Calculated properties

| Crystal | Case | Method | Remark | Solute trapping energy at the most stable trap site relative to an interstitial site in bulk Si, negative if trapped [eV] |
|---|---|---|---|---|
| interstitial H at the Σ3 (112)[1-10] symmetric tilt grain boundary in diamond-cubic Si | charge 0, one solute atom per 1.45 nm² | DD-PBE0 | not checked against measurements | -0.58 |